Computed values

Pca2_1 HfO2 (100) slab in vacuum (6 cation layers), yttrium substituted for hafnium in the outermost cation layer, 2 Y and 1 oxygen vacancy per 51 Å² (1×2) cell, bare surfaces, polar axis along c | one-shot HSE06 on r2SCAN+rVV10 orbitals and geometries (remark: not checked against measurements; the doped film is only metastable) | solution energy (taking up bixbyite Y2O3 and giving off monoclinic HfO2) 0.184 eV per Y